Ga₂InNSb₂ (Cm)
functional: PET-OMat-S (machine-learned potential)
K_0: 55 GPa

MoPtRuTa (Pmmm)
functional: PBEsol
lowest q = 0 optical phonon frequency ν_opt (minus sign if imaginary): 116.0 cm⁻¹
λ_ep: 0.499
conduction-electron mean free path at 300 K: 7.021 nm

ordered Cd₀.₆Mg₀.₄S₀.₂Te₀.₈ (Imm2)
functional: PBEsol
atomic volume: 32 Å³/atom

AuCu (Pmma)
functional: LDA
remark: doubtful: it includes the strain energy of another functional's geometry
energy difference ΔE with respect to the I41/amd phase: -22.41 meV atom⁻¹